r²SCAN+rVV10 run on short-circuited RhAl(110)/wurtzite AlN(0001)/RhAl(110) capacitor, 8 cation planes thick, CsCl-type RhAl strained to fit the film, abrupt single-domain model, polarized from bottom to top, with one N moved from the film's outermost layer into the electrode at the bottom interface, one per 83 Å², neutral cell (remark: not checked against measurements; the electrode is strained by up to 6.4%; an electrode reconstructed) finished: distance from the vacancy to the nearest Rh atom after relaxation = 1.53 Å, distance from the vacancy to the nearest N atom after relaxation = 2.86 Å, distance from the vacancy to the nearest Al atom after relaxation = 1.71 Å, distance from the moved N to the nearest Rh after relaxation = 2.24 Å, distance from the moved N to the nearest N (after relaxation) = 2.88 Å, distance from the moved N to the nearest Al after relaxation = 1.89 Å